Compound	Space group	Theory	Incompressibility [GPa]
Ir-Co compound IrCo6	P-6m2, No. 187	PBEsol	248
GaAl3As2Sb2	Cm, No. 8	PBEsol	61
HfAg4Zn5	P4/mmm	PET-MAD-S 1.6 (machine-learned potential)	94
In5As4Sb	I-4, No. 82	GFN1-xTB (tight binding)	49